Computed values

r2SCAN on r2SCAN+rVV10 geometries gives intact adsorbed Mo(C6H6)2 on pristine molybdenum (110) substrate (at a coverage of 0.89/nm²) (remark: partly dissociated, with a bond stretched by over 18%; at best metastable, as a reacted form is lower) a Φ_(surface+adsorbate) of 3.12 eV.